{"compound": "NiAl", "space_group": "R-3m", "system": "+1.6% uniaxial strain along [1-100], other dimensions held", "method": "MEAM (force field)", "energy relative to the unstrained cell [meV/atom]": 1.861, "uniaxial stress, positive in tension [GPa]": 2.829}
{"compound": "PbSnS2", "space_group": "Imma", "method": "GGA-PBE", "calculated band gap [eV]": 0.0, "lab value": "PbSnS2 (Pnma): optical gap 1.05 eV"}
{"compound": "MgCdHF3", "space_group": "Cmcm", "system": "P = 9 GPa", "method": "GGA-PBEsol", "longest distance from H to its first shell of neighbours [Å]": 1.722, "change in volume [%]": -9.623}
{"compound": "AlBN2", "space_group": "P-4m2", "system": "biaxially strained by -3.6% in the (001) plane", "method": "LDA", "remark": "doubtful", "hole mass (harmonic mean over directions) [m_e]": 0.849}
{"compound": "GeSi5", "space_group": "Pmma", "method": "GLLB-SC", "hole mass (harmonic mean over directions) [m_e]": 0.217}
{"compound": "SiO2", "space_group": "I4/mmm", "method": "HSE06@PBE", "calculated band gap [eV]": 7.1, "lab value": "SiO2 (phase not stated): band gap 9.0 eV (indirect)"}
{"compound": "InB5N6", "space_group": "P-62m", "system": "P = 6 GPa", "method": "GFN1-xTB (tight binding)", "volume [Å³ per atom]": 9}
{"compound": "intermetallic Ta3Nb3Sn2", "space_group": "Pmm2", "system": "ε_[100] = +1%, uniaxial", "method": "PET-OMat-S (machine-learned potential)", "volume [Å³ per atom]": 19}
{"compound": "palladium aluminum iodide (Pd5AlI2)", "system": "isolated sheet", "method": "r²SCAN", "remark": "without LO-TO splitting", "highest zone-center phonon [cm⁻¹]": 264}
{"compound": "intermetallic RuCo2Cu", "space_group": "Cm", "method": "GGA-PBEsol", "magnetic moment [μB per atom]": 0.9}
{"compound": "barium strontium titanium oxide (BaSrTi2O6)", "space_group": "I4mm", "system": "biaxially strained by -1.2% in the (001) plane", "method": "GLLB-SC", "calculated band gap [eV]": 3.9, "lab value": "Ba0.5Sr0.5TiO3 (alloy, Pm-3m): optical gap 3.96 eV (film)"}
{"compound": "molybdenum tin selenide (Mo3SnSe8)", "space_group": "P-6m2", "system": "using the Mo3SnS8 cell parameters", "method": "r²SCAN+rVV10", "density of states within about 0.4 eV of the Fermi level [states/eV per atom]": 0.186}
{"compound": "tungsten selenide (WSe2)", "system": "isolated sheet", "method": "PET-MAD-S 1.6 (machine-learned potential)", "mean in-plane Young's modulus of the sheet [N/m]": 108.3}
{"compound": "platinum palladium selenide (PtPdSe4)", "space_group": "P21/c", "system": "P = 2 GPa", "method": "rev-vdW-DF2", "longest distance from Se to its first shell of neighbours [Å]": 2.521, "change in volume [%]": -9.498}
{"compound": "cubic LaAlO3", "space_group": "Pm-3m", "system": "ε_[111] = +1.5%, uniaxial", "method": "PET-OMAD-S (machine-learned potential)", "lowest optical phonon at the zone centre (negative if imaginary) [cm⁻¹]": -76.38}
{"compound": "intermetallic Ag3Cu3Sn2", "space_group": "Pm", "method": "PET-OMAD-S (machine-learned potential)", "formation energy [eV per atom]": 0.0}